Computed values

## AgAl7 in Fm-3m
MACE-MPA-0 (machine-learned potential) results
bulk elastic modulus: 83 GPa

## orthorhombic V3W5 in Cmmm, No. 65
MACE-MPA-0 (machine-learned potential) results
bulk elastic modulus: 314 GPa

## Ca4SiGe3 in Cm, on the lattice of Sr4SiGe3
SevenNet-l3i5 (machine-learned potential) results
bulk elastic modulus: 18 GPa

## rhombohedral ZrNiO3 in R-3, No. 148
rigid-ion Morse (force field) results
bulk elastic modulus: 162 GPa